Calculated properties

| formula | space group | case | method | remark | result |
|---|---|---|---|---|---|
| HfTaPd$_{2}$Si$_{4}$ | Pm | +2% biaxial strain in the (100) plane, other dimensions held | TPSS | - | near-Fermi-level density of states (DOS, window half-width ≈ 0.2 eV) 0.317 states/eV per atom |
| Mn3IrN | Pm-3m | - | DFT (PBEsol) | doubtful | near-Fermi-level density of states (DOS, window half-width ≈ 0.2 eV) 1.262 states/eV per atom |
| TiCrCSi | R3m | at 6 GPa | DFT (PBE) | - | near-Fermi-level density of states (DOS, window half-width ≈ 0.2 eV) 0.936 states/eV per atom; Fermi velocity averaged over the Fermi surface 2.344 10⁵ m/s |
| Ge$_{5}$Si$_{2}$C$_{3}$ | Cm | at 4 GPa | LAK | - | near-Fermi-level density of states (DOS, window half-width ≈ 0.2 eV) 0.215 states/eV per atom |
| AuCuSnBi | P3m1 | - | DFT (r2SCAN) | - | near-Fermi-level density of states (DOS, window half-width ≈ 0.2 eV) 0.426 states/eV per atom; Fermi velocity averaged over the Fermi surface 8.449 10⁵ m/s |
| HfNbO4 (hafnium niobium oxide) | Cmmm, No. 65 | - | DFT (PBEsol) | - | near-Fermi-level density of states (DOS, window half-width ≈ 0.2 eV) 0.486 states/eV per atom; ΔE relative to P$\bar{4}$m2 -28.84 meV atom⁻¹ |
| Pt$_{3}$Pd$_{2}$Ge$_{2}$Si$_{3}$ | Cmmm | - | DFT (PBE) | - | near-Fermi-level density of states (DOS, window half-width ≈ 0.2 eV) 0.360 states/eV per atom |
| LaNiCdSi | Cmmm | - | PW91 | - | near-Fermi-level density of states (DOS, window half-width ≈ 0.2 eV) 0.718 states/eV per atom |
| Fe$_{5}$Co$_{4}$Ni | R$\bar{3}$m | +0.75% biaxial strain in the (0001) plane | DFT (PBEsol) | doubtful: the average over energy may be far from the value at the Fermi level itself, and can even change the other way | near-Fermi-level density of states (DOS, window half-width ≈ 0.2 eV) 1.020 states/eV per atom; spin polarisation in the vicinity of the Fermi level -71.07 % |
| hcp lutetium | - | at 2 GPa | vdW-DF2 | - | near-Fermi-level density of states (DOS, window half-width ≈ 0.2 eV) 1.726 states/eV per atom |
| Ta$_{2}$NbC$_{3}$ | I4/mmm | +1.5% shear strain between [100] and [001] | PW91 | - | near-Fermi-level density of states (DOS, window half-width ≈ 0.2 eV) 0.288 states/eV per atom |
| Pd$_{5}$NiGe$_{3}$ | Amm2 | +3.6% uniaxial strain along [010], other dimensions held | DFT (PBE) | - | near-Fermi-level density of states (DOS, window half-width ≈ 0.2 eV) 0.245 states/eV per atom |
| MnFeCo$_{3}$Pd$_{3}$ | Pmmm | - | r2SCAN+rVV10 | - | near-Fermi-level density of states (DOS, window half-width ≈ 0.2 eV) 0.634 states/eV per atom; spin polarisation in the vicinity of the Fermi level -55.88 %; maximum site-projected spin moment 3.511 μ_B |
| ordered Ta$_{0.25}$Nb$_{0.75}$ | Fm$\bar{3}$m | - | DFT (LDA) | - | near-Fermi-level density of states (DOS, window half-width ≈ 0.2 eV) 1.465 states/eV per atom; Fermi velocity averaged over the Fermi surface 5.340 10⁵ m/s |
| PtPdSi$_{2}$ | Pmn2$_{1}$ | - | DFT (r2SCAN) | - | near-Fermi-level density of states (DOS, window half-width ≈ 0.2 eV) 0.252 states/eV per atom |
| Ta$_{3}$Si$_{5}$ | Pmmm | - | DFT (PBE) | - | near-Fermi-level density of states (DOS, window half-width ≈ 0.2 eV) 0.379 states/eV per atom |
| TaWCo$_{4}$ | F$\bar{4}$3m | - | DFT (PBE) | - | near-Fermi-level density of states (DOS, window half-width ≈ 0.2 eV) 1.610 states/eV per atom; spin polarisation in the vicinity of the Fermi level -8.27 %; maximum site-projected spin moment 0.145 μ_B |
| TaWMoS$_{6}$ | P3m1 | +0.75% biaxial strain in the (0001) plane | r2SCAN+D3(BJ) | - | near-Fermi-level density of states (DOS, window half-width ≈ 0.2 eV) 0.257 states/eV per atom; strain energy 1.909 meV atom⁻¹; mean in-plane stress σ$_{∥}$ (positive = tensile) 2.168 GPa |
| ScBiFe$_{2}$O$_{6}$ | R3 | -1.5% biaxial strain in the (0001) plane | DFT (LDA) | - | near-Fermi-level density of states (DOS, window half-width ≈ 0.2 eV) 0.548 states/eV per atom; spin polarisation in the vicinity of the Fermi level -73.50 %; maximum site-projected spin moment 3.326 μ_B; strain energy 4.861 meV atom⁻¹; mean in-plane stress σ$_{∥}$ (positive = tensile) -4.764 GPa |
| Hf$_{4}$C$_{3}$N | R$\bar{3}$m | +0.5% biaxial strain in the (0001) plane | DFT (PBE) | - | near-Fermi-level density of states (DOS, window half-width ≈ 0.2 eV) 0.149 states/eV per atom; strain energy 1.012 meV atom⁻¹; mean in-plane stress σ$_{∥}$ (positive = tensile) 2.722 GPa |
| TaWCN | R3m | -3% uniaxial strain along [0001] | DFT (PBEsol) | - | near-Fermi-level density of states (DOS, window half-width ≈ 0.2 eV) 0.343 states/eV per atom; Fermi velocity averaged over the Fermi surface 6.372 10⁵ m/s; strain energy 10.02 meV atom⁻¹; uniaxial stress (tension positive) -9.938 GPa |
| tungsten digermanide | I4/mmm | -1.5% uniaxial strain along [001] | DFT (PBEsol) | - | near-Fermi-level density of states (DOS, window half-width ≈ 0.2 eV) 0.250 states/eV per atom; Fermi velocity averaged over the Fermi surface 4.500 10⁵ m/s; strain energy 3.761 meV atom⁻¹; uniaxial stress (tension positive) -5.599 GPa |
| hexagonal nickel(II) sulfide | - | -2.4% biaxial strain in the (0001) plane | DFT (LDA) | - | near-Fermi-level density of states (DOS, window half-width ≈ 0.2 eV) 0.578 states/eV per atom; Fermi velocity averaged over the Fermi surface 3.590 10⁵ m/s; strain energy 11.60 meV atom⁻¹; mean in-plane stress σ$_{∥}$ (positive = tensile) -6.147 GPa |
| ZrSnTe4 | P-3m1 | - | r2SCAN+D3(BJ) | - | near-Fermi-level density of states (DOS, window half-width ≈ 0.2 eV) 0.250 states/eV per atom |
| Hf$_{4}$TiC$_{2}$N$_{3}$ | R3m | +1.5% uniaxial strain along [0001] | DFT (PBEsol) | - | near-Fermi-level density of states (DOS, window half-width ≈ 0.2 eV) 0.257 states/eV per atom; strain energy 3.485 meV atom⁻¹; uniaxial stress (tension positive) 6.432 GPa |
| ordered TiSi$_{0.5}$Ge$_{0.5}$ | Pmmm | +1.5% biaxial strain in the (001) plane | DFT (PBEsol) | - | near-Fermi-level density of states (DOS, window half-width ≈ 0.2 eV) 0.573 states/eV per atom; mean in-plane stress σ$_{∥}$ (positive = tensile) 3.189 GPa |
| NbTiO$_{4}$ | Cmmm | - | DFT (r2SCAN) | - | near-Fermi-level density of states (DOS, window half-width ≈ 0.2 eV) 0.558 states/eV per atom |
| yttrium nickel borocarbide | I4/mmm | -3% uniaxial strain along [001], other dimensions held | DFT (PBE) | - | near-Fermi-level density of states (DOS, window half-width ≈ 0.2 eV) 0.419 states/eV per atom; strain energy 8.243 meV atom⁻¹; uniaxial stress (tension positive) -8.322 GPa |
| Si$_{2}$CGe | Pmm2 | +6.75% shear strain between [100] and [001] | DFT (PBEsol) | - | near-Fermi-level density of states (DOS, window half-width ≈ 0.2 eV) 0.160 states/eV per atom; Fermi velocity averaged over the Fermi surface 4.953 10⁵ m/s; strain energy 18.82 meV atom⁻¹; shear stress 5.797 GPa |
| TaSiC2 | P63mc | - | AM05 | - | near-Fermi-level density of states (DOS, window half-width ≈ 0.2 eV) 0.338 states/eV per atom |
| TiAgAl$_{2}$ | P4/mmm | at 3 GPa | DFT (PBE) | - | near-Fermi-level density of states (DOS, window half-width ≈ 0.2 eV) 0.485 states/eV per atom; Fermi velocity averaged over the Fermi surface 4.540 10⁵ m/s |
| NaCl-type zirconium monoarsenide | - | +1.5% biaxial strain in the (001) plane | DFT (PBEsol) | - | near-Fermi-level density of states (DOS, window half-width ≈ 0.2 eV) 0.514 states/eV per atom; Fermi velocity averaged over the Fermi surface 7.151 10⁵ m/s; mean in-plane stress σ$_{∥}$ (positive = tensile) 4.634 GPa |